## LaYZn2As2O2 in P4mm
HSE06 hybrid DFT results
optical dielectric constant: 8.46
index of refraction (n): 2.91
linear birefringence: 0.424
sub-gap reflectivity R: 0.238
electronic contribution to the polarizability: 24.7 Å³ per formula unit